Calculations on TlSb<sub>3</sub>S<sub>5</sub> (space group P2<sub>1</sub>/c) with r²SCAN+rVV10 yield an electron effective mass of 0.99 m_e.
Calculations on PtSO<sub>4</sub> (space group Cc) with r²SCAN+rVV10 yield an electron effective mass of 1.40 m_e.
With r²SCAN+rVV10, we obtain for KAuNpSe3 (space group Cmcm) an electron effective mass of 4.60 m_e.
With r²SCAN+U, we obtain for TlCaVF<sub>6</sub> (space group Imma) an electron effective mass of 41.00 m_e.
With r2SCAN, we obtain for Ca<sub>3</sub>Fe<sub>3</sub>N<sub>5</sub> (space group P-1) an electron effective mass of 2.70 m_e.
Calculations on Mg<sub>31</sub>ZnO<sub>32</sub> (space group Pm-3m) with r2SCAN yield an electron effective mass of 0.38 m_e.
With r2SCAN, we obtain for RbRhH4 (space group P-1) an electron effective mass of 1.00 m_e.
With r²SCAN+rVV10, we obtain for C20H16N2O8 (space group P-1) an electron effective mass of 3.50 m_e.